DFT results

ordered In0.5Ga0.5As (Cm, No. 8) ((001) in-plane biaxial strain of -0.75%) was studied in MACE-MPA-0 (machine-learned potential) (remark: without LO-TO splitting), where its top zone-centre optical mode equals 236 cm⁻¹.
Within vdW-DF3-opt2, S5SeTi2Zr (P3m1, No. 156) is found to have an enthalpy of formation of -1.50 eV/atom.
zinc germanium diphosphide (P-4m2, No. 115) ((001) in-plane biaxial strain of +1%) was studied in DFT (PBEsol), where its lowest zone-centre optic mode frequency (negative when imaginary) equals 90.93 cm⁻¹.
Lu2Ni2Te (P-6m2) was studied in DFT (r2SCAN), where its DOS near EF (about ±0.2 eV) equals 0.998 states/eV per atom, its Hill shear modulus equals 31.04 GPa, its Young's modulus E in the Hill approximation equals 83.32 GPa, its elastic stiffness constant C11 equals 125.6 GPa, its elastic stiffness constant C12 equals 71.78 GPa and its elastic stiffness constant C13 equals 66.19 GPa.
Within PET-OMat-S (machine-learned potential), Cl2MnO2Sr2 (I4/mmm, No. 139) (+1.6% uniaxial strain parallel to [001]) is found to have a lowest zone-centre optic mode frequency (negative when imaginary) of 79.81 cm⁻¹.
Within SevenNet-0 (machine-learned potential), Nb6TaTi (Amm2, No. 38) is found to have a K0 of 168 GPa.
Within DFT (r2SCAN), Li2Na2HfTe4 (C222) (remark: doubtful) is found to have an effective mass of electrons of 1.37 m_0.
Within DFT (PBEsol), BiCuO4 (Cmmm, No. 65) ((001) in-plane biaxial strain of +0.5%) is found to have a cell volume per atom of 11.8 Å³/atom.
LiN3 (I4/mcm) was studied in DFT (r2SCAN) (remark: doubtful: two programs disagree under PBEsol), where its lowest zone-centre optic mode frequency (negative when imaginary) equals -122.5 cm⁻¹.
Within DFT (PBEsol), B2NP (I-42d) (remark: without LO-TO splitting) is found to have a top zone-centre optical mode of 924 cm⁻¹.
Ge2HfO8Sn (Pmmm, No. 47) was studied in DD-RSH-CAM, where its calculated Eg equals 4.67 eV.
BeCdHgS3 (Cm) was studied in PET-OMAD-S+D3(BJ) (machine-learned potential), where its lowest zone-centre optic mode frequency (negative when imaginary) equals 35.39 cm⁻¹, its isotropic average of the lattice thermal conductivity tensor at 300 K equals 2.824 W/m-K and its orientation-averaged phonon thermal conductivity at 300 K for isotopically pure material equals 2.847 W/m-K.